With r²SCAN with semicore states, we obtain for an O atom (bonded to 1 In, 1 Ga and 1 Zn at 1.83 to 2.07 Å) in amorphous InGaZnO_x (In/Ga/Zn molar ratio 1/2/1) (pristine, quenched model 1) (remark: such values missed their lab check; a learned potential made the glass) a nuclear quadrupole coupling constant C_Q of ¹⁷O of 4.40 MHz.
Calculations on zinc-blende Al0.75Sc0.25N co-doped with 4.17% Be on the cation sublattice and 4.17% O on the anion sublattice (stress-free, Al34Sc12Be2N46O2 SQS supercell, one configuration) with r²SCAN+rVV10 yield an effective CN of N of 3.8, an average length of bonds to N of 1.921 Å, an effective CN of O of 2.8 and an average length of bonds to O of 1.893 Å.
Calculations on an adsorbed Cp layer on the Si-terminated TaSi2(10-12) surface (in-plane cell area 2.04 nm²) with rev-vdW-DF2 (remark: not checked against measurements) yield an average formation energy per adsorbate at a coverage of 0.5 nm⁻², relative to gas-phase CH4 and H2 of 5.18 eV, an average formation energy per adsorbate at a coverage of 1.0 nm⁻², relative to gas-phase CH4 and H2 of 5.21 eV, an average formation energy per adsorbate at a coverage of 1.5 nm⁻², relative to gas-phase CH4 and H2 of 5.32 eV, an average formation energy per adsorbate at a coverage of 2.0 nm⁻², relative to gas-phase CH4 and H2 of 5.39 eV, an average formation energy per adsorbate at a coverage of 2.9 nm⁻², relative to gas-phase CH4 and H2 of 5.49 eV and an average formation energy per adsorbate at a coverage of 3.4 nm⁻², relative to gas-phase CH4 and H2 of 5.54 eV.
Calculations on an In atom (neighbours O at 2.07, 2.09, 2.10, 2.14 and 2.39 Å; nearest metal Ga at 3.28 Å; 5.76 Å from the defect) at an O vacancy (charge +1; the missing O was bonded to 2 Ga and 1 Zn; nearest metals Ga at 1.8 Å, Zn at 2.1 Å, Ga at 2.2 Å, Zn at 2.8 Å and Ga at 3.2 Å) in amorphous InGaZnO_x (In/Ga/Zn molar ratio 2/3/1) with LAK on r²SCAN geometries (remark: not checked against measurements; a learned potential made the glass; it may ionize in a larger cell; the isotropic part lacks core polarization; this form is never the stable one in HSE06) yield a ¹¹⁵In isotropic hyperfine coupling constant of 58.5 MHz, a smallest-magnitude eigenvalue of the In-115 hyperfine matrix of 57.4 MHz, a ¹¹⁵In hyperfine interaction along the principal axis of second-strongest coupling of 57.7 MHz and a largest-magnitude eigenvalue of the In-115 hyperfine matrix of 60.5 MHz.